First-principles data

vdW-DF3-opt1 gives Au1 Cu1 Ga2 La1 [I-4m2, tetragonal] a density of states within about 0.2 eV of the Fermi level of 0.573 states/eV per atom.

PBEsol gives B2 InTe a density of states within about 0.2 eV of the Fermi level of 0.654 states/eV per atom and a mean Fermi velocity of 7.630 10⁵ m/s.

GAM gives TaNb3Ni2Si4 [Cm] a density of states within about 0.2 eV of the Fermi level of 0.258 states/eV per atom.

rSCAN gives O4 W1 Y1 [Cmmm, orthorhombic] (+3% biaxial strain in the (010) plane) a density of states within about 0.2 eV of the Fermi level of 0.425 states/eV per atom.

r2SCAN-L gives As4 Bi5 Se1 [Immm, orthorhombic] (on the lattice of Bi5As4Te) a density of states within about 0.2 eV of the Fermi level of 0.409 states/eV per atom.

HLE17 predicts that S6 Ti2 W1 [C2/m, monoclinic] has a density of states within about 0.2 eV of the Fermi level of 0.557 states/eV per atom.

vdW-DF3-opt2 gives Ag1 Ir2 Ru4 [Imm2, orthorhombic] a density of states within about 0.2 eV of the Fermi level of 1.005 states/eV per atom.

WC predicts that Al4 Cu1 Ru1 [P4/mmm, tetragonal] (+0.75% biaxial strain in the (001) plane) has a density of states within about 0.2 eV of the Fermi level of 0.453 states/eV per atom.

SCAN predicts that B2 Ir2 Y1 [Fddd, orthorhombic] has a density of states within about 0.2 eV of the Fermi level of 0.414 states/eV per atom.

OFR2 predicts that Co4 Mo1 Ti5 [P4/mmm, tetragonal] (+0.75% biaxial strain in the (001) plane) has a density of states within about 0.2 eV of the Fermi level of 1.014 states/eV per atom.

MS1 predicts that Ga1 Ir2 Ti1 [I4/mmm, tetragonal] (-3% uniaxial strain along [001]) has a density of states within about 0.2 eV of the Fermi level of 0.239 states/eV per atom and a mean Fermi velocity of 7.042 10⁵ m/s.

HSEsol gives B1 Ni2 [I4/mcm, tetragonal] (+1% uniaxial strain along [001]) a density of states within about 0.2 eV of the Fermi level of 0.363 states/eV per atom.

LDA predicts that Cu4 Ga2 Hf1 Sc1 [P4/mmm, tetragonal] (remark: doubtful: it relaxed to a cell whose proportions differ from the given one's by over 8%) has a density of states within about 0.2 eV of the Fermi level of 0.568 states/eV per atom.

LDA predicts that AuSnSb [F-43m] (remark: doubtful) has a density of states within about 0.2 eV of the Fermi level of 0.309 states/eV per atom.

PBEsol predicts that PdNiGe2 [P21/m] (-2.4% uniaxial strain along [001]) has a density of states within about 0.2 eV of the Fermi level of 0.312 states/eV per atom, an energy relative to the unstrained cell of 3.046 meV/atom and a uniaxial stress, positive in tension of -2.721 GPa.

AM05 predicts that Mo1 Pt2 [Immm, orthorhombic] (at 8 GPa) has a density of states within about 0.2 eV of the Fermi level of 0.588 states/eV per atom and a mean Fermi velocity of 5.525 10⁵ m/s.